We ran PBEsol+D3 on Ba₂SrLa₄O₉ (R3) and found that its ΔE_mix vs. R3 Ba₃La₄O₉ and R3 Sr₃La₄O₉ is -1.604 meV per atom.